Computed values

With r2SCAN meta-GGA, we obtain for the Au-Sn compound AuSn in Pnma, orthorhombic an average partial charge on gold by Bader partitioning of -0.71 e and an average partial charge on tin by Bader partitioning of 0.71 e.
With r2SCAN meta-GGA, we obtain for CoNi2PdAl4 in R-3m a Ni NQCC (absolute value) of 1.13 MHz and a highest-frequency Ni NQR line of 0.567 MHz.
Calculations on Sr<sub>2</sub>CoNpO<sub>6</sub> (strontium cobalt neptunium oxide) in P2<sub>1</sub>/c, monoclinic with r2SCAN+U yield a Co NQCC (absolute value) of 100 MHz and a highest-frequency Co NQR line of 21.4 MHz.
With r2SCAN meta-GGA, we obtain for the 119Sn Mössbauer spectrum of Sr-Au-Sn compound SrAu<sub>2</sub>Sn<sub>2</sub> in P4/nmm, tetragonal an average isomer shift relative to CaSnO<sub>3</sub> or SnO<sub>2</sub> of 2.03 mm/s.